When tetragonal InZnBa₂ in P4/mmm is calculated with r²SCAN, the interband ε2 (0.5 eV) is 99, the interband ε2 (0.75 eV) is 34, the interband ε2 (1 eV) is 24, the interband ε2 (1.25 eV) is 21, the interband ε2 (1.5 eV) is 15 and the interband ε2 (2 eV) is 14.